Simulation summary

Al2CdZr in No. 123 | vdW-DF2 | mean atomic volume 19.7 A^3/atom
FeNiPd in No. 107 | HISS (remark: doubtful: it relaxed to a cell whose proportions differ from the given one's by over 8%) | mean atomic volume 13.9 A^3/atom